DFT results

When the vacancy–vacancy complex (Vac_O–Vac_Hf) in hafnium zirconium oxide (HfZrO4) (Pc, no. 7) (chemically ordered alloy) is calculated with r²SCAN, the metastable (-/2-) charge transition level above the VBM is 0.62 eV.